Simulation summary

Calculations on Ag2Pd2SbSn (P4mm) with DFT-LDA yield a formation energy of -0.20 eV/atom.